First-principles data

Compound  Symmetry  System  Method  Result
diamond cubic Si  Fd-3m  C-Zn pair (C_Si–Zn_Si), charge -1, spin 1/2, about Cs symmetry, nucleus: Si with 4 Si at 2.35 to 2.36 Å, 3.88 Å from the atom with the most spin, mean of 2 alike  HSE  net spin on the atom (in its Voronoi cell) 0.017 electrons; net s spin on the atom (in its PAW sphere) 0.001 electrons; net p spin on the atom (in its PAW sphere) 0.007 electrons
4H-CSi  -  W substitutional on Si, 4H polytype, charge 0, spin 1, on the quasi-cubic site of Si, about C3v symmetry, nucleus: C with 3 Si at 1.86 to 1.87 Å and 1 W at 2.02 Å, 2.02 Å from the atom with the most spin, mean of 3 alike  r²SCAN on HSE06 geometries  net spin on the atom (in its Voronoi cell) 0.054 electrons